{"formula": "corundum (alumina)", "case": "pair made of a germanium atom occupying an aluminum lattice site and a lanthanum atom occupying an aluminum lattice site (Ge_Al–La_Al), in its lowest form at each charge", "xc": "HSE06", "remark": "not checked against measurements", "trace of the relaxation volume tensor for q = -1, E_F at the VBM [Å³]": 28.9, "relaxation volume ΔV_rel of the -1 charge state, Fermi energy at the conduction band edge [Å³]": 20.7, "gradient of formation energy against tensile biaxial strain, (001) plane, charge -1, p-type limit (E_F at VBM) [meV/%]": -1079, "strain sensitivity of the defect formation energy under [100] uniaxial tensile stress, signed minimum over orientations (q = -1, Fermi level at VBM) [meV/%]": -401, "formation energy change per unit tensile strain under [100] uniaxial stress, highest value over orientations, q = -1, E_F at the valence band maximum [meV/%]": -352}
{"formula": "a-InGaZnO (In:Ga:Zn = 2:3:1)", "case": "O atom (bonded to 1 In and 2 Ga; 2.34 Å from the defect) at an O vacancy with one H 2.9 Å away (charge -1; as H on metal; the missing O was bonded to 1 In and 2 Ga; the metals nearest to the vacant site are Ga at 1.4 Å, Ga at 1.6 Å, In at 2.2 Å, Ga at 2.8 Å and Ga at 3.5 Å)", "xc": "LAK on r2SCAN geometries", "remark": "such values missed their lab check; a learned potential made the glass; metals trap two of the electrons, and in HSE06 such forms are almost never as stable as charge +1", "C_Q(¹⁷O) [MHz]": 5.74}
{"formula": "amorphous In-Ga mixed oxide with a molar In-to-Ga ratio of 3:1", "case": "O atom (neighbours Ga at 1.93 Å (which has 6 O), Ga at 1.94 Å (5 O), In at 2.04 Å (5 O)), defect-free, quenched sample 5, 1 eV broadening, energy scale calibrated to ZnO's measured peak", "xc": "r2SCAN with half a core hole", "remark": "such values missed their lab check; a learned potential made the glass", "rising-edge energy at 0.25 Mb in the O K-edge absorption spectrum [eV]": 531.89, "centroid energy of the O K-edge absorption spectrum between 528 and 548 eV [eV]": 539.02, "E_peak (O K-edge XAS, peak 1 of 2) [eV]": 534.6, "energy of the 2nd of 2 maxima in the oxygen K-edge X-ray absorption spectrum [eV]": 540.0}
{"formula": "the aqueous oxidation of the Ge-Ge bond of GeH3-GeH3 (a cluster model of germanium) by H2SO5", "case": "3 further explicit waters, etchant at 1 mol/L, its parts already together, one-step oxidation", "xc": "ωB97M-V/C-PCM//B3LYP-D4", "remark": "this method missed its lab check; B3LYP-D4 and ωB97M-V disagree, so the saddle may be misplaced; probably too high, as this functional overestimates saddles with a long O-O bond; ωB97M-V's barriers for Ge and SiGe are far above those from measured etch rates", "Gibbs energy of activation at 25 °C taken as the largest increase from the reactants or any preceding minimum [kJ mol⁻¹]": 167.3, "log10 of the pseudo-first-order Eyring rate constant per bond in s⁻¹ at 25 °C and 1 mol/L preassociated etchant": -16.5}